{"formula": "Sc3GaO", "sg": "P63/mmc", "xc": "DFT-r2SCAN", "3d-projected electron count per Sc site in the occupied bands": 1.8, "E_F-referenced center of mass of the occupied Sc 3d partial DOS [eV]": -2.22, "4s-projected electron count per Ga site in the occupied bands": 1.2, "E_F-referenced center of mass of the occupied Ga 4s partial DOS [eV]": -6.68, "4p-projected electron count per Ga site in the occupied bands": 2.9, "E_F-referenced center of mass of the occupied Ga 4p partial DOS [eV]": -2.21}
{"formula": "Ti5TaPt2", "sg": "P-4m2", "xc": "DFT-r2SCAN", "3d-projected electron count per Ti site in the occupied bands": 2.9, "E_F-referenced center of mass of the occupied Ti 3d partial DOS [eV]": -1.48, "5d-projected electron count per Ta site in the occupied bands": 4.2, "E_F-referenced center of mass of the occupied Ta 5d partial DOS [eV]": -2.01, "5d-projected electron count per Pt site in the occupied bands": 8.8, "E_F-referenced center of mass of the occupied Pt 5d partial DOS [eV]": -4.23}
{"formula": "PtAgAu", "sg": "C2/m", "xc": "DFT-r2SCAN", "Pt 5d partial density of states at the Fermi level per eV per Pt atom": 0.57, "Ag 4d partial density of states at the Fermi level per eV per Ag atom": 0.070, "Au 5d partial density of states at the Fermi level per eV per Au atom": 0.089}
{"formula": "Ba₂Bi₃", "sg": "P4/mbm", "xc": "r²SCAN+rVV10", "Fermi-level density of states g(E_F) in the presence of SOC [per eV per atom]": 0.88}
{"formula": "BaCa₂LaCu", "sg": "P4/mmm", "xc": "DFT-r2SCAN", "reflectivity at 450 nm [%]": 53, "reflectivity at 550 nm [%]": 61, "reflectivity at 633 nm [%]": 61, "reflectivity at 650 nm [%]": 60}
{"formula": "TlPaOBr₄", "sg": "C2/m", "xc": "r²SCAN+rVV10", "6s-projected electron count per Tl site in the occupied bands": 2.0, "centre of gravity of the occupied Tl 6s states with respect to the top of the valence band [eV]": -3.07, "6p-projected electron count per Tl site in the occupied bands": 0.6, "centre of gravity of the occupied Tl 6p states with respect to the top of the valence band [eV]": -1.82, "6d-projected electron count per Pa site in the occupied bands": 1.8, "centre of gravity of the occupied Pa 6d states with respect to the top of the valence band [eV]": -2.89}
{"formula": "YbAgGe", "sg": "P6̄2m", "xc": "DFT-r2SCAN", "unsigned on-site spin magnetic moment (Yb, w/ SOC) [μ_B]": 0.24, "total spin magnetization with SOC [μB per formula unit]": 0.30}
{"formula": "LaPt₄Zn₂Al", "sg": "R3̄m", "xc": "DFT-r2SCAN", "plasma frequency [eV]": 4.79, "rms Fermi velocity ⟨v_F²⟩^(1/2) [×10⁵ m/s]": 6.24, "ρλ [×10⁻¹⁶ Ω m²]": 14.4, "min. plasma freq. [eV]": 3.86, "ħω_p (max) [eV]": 5.20, "ρλ product along the best axis [×10⁻¹⁶ Ω m²]": 12.3}
{"formula": "ordered Sr₁.₅Ca₀.₅Ge", "sg": "Ibam", "xc": "DFT-r2SCAN", "modulus of rigidity (G) [GPa]": 14.9, "modulus of elasticity in tension [GPa]": 37.3, "lateral contraction ratio ν": 0.25, "ρ_calc [g cm⁻³]": 3.63, "bulk modulus [GPa]": 22.8, "A^U": 1.4}
{"formula": "Na5PbO4", "sg": "Pmmn", "xc": "DFT-r2SCAN", "atomic volume [A^3/atom]": 16}
{"formula": "AgSb₄Te₇", "sg": "P3̄m1", "xc": "r²SCAN+rVV10", "avg. Im ε_inter for λ from 800 to 2500 nm": 23}
{"formula": "Ca₄PtGa₃", "sg": "Pmm2", "xc": "DFT-r2SCAN", "modulus of rigidity (G) [GPa]": 22.2, "modulus of elasticity in tension [GPa]": 56.9, "lateral contraction ratio ν": 0.28, "ρ_calc [g cm⁻³]": 4.62, "bulk modulus [GPa]": 42.0, "A^U": 1.2}
{"formula": "gadolinium oxyselenide", "sg": "P3̄m1", "xc": "DFT-r2SCAN", "largest local spin moment inside an integration sphere [μ_B]": 6.86}
{"formula": "Ca₂MnPuO₆", "sg": "R3̄", "xc": "r²SCAN+U", "E_form [eV atom⁻¹]": -3.0}
{"formula": "KBH4", "sg": "P42/nmc", "xc": "DFT-r2SCAN", "d_NN(B–H) [Å]": 1.22, "d_NN(K–H) [Å]": 2.76}
{"formula": "K₂MgPuCl₆", "sg": "P2₁/c", "xc": "r²SCAN+U", "mean K Bader volume [Å^3]": 21.8, "mean Mg Bader volume [Å^3]": 5.6, "mean Pu Bader volume [Å^3]": 24.1, "mean Cl Bader volume [Å^3]": 34.0}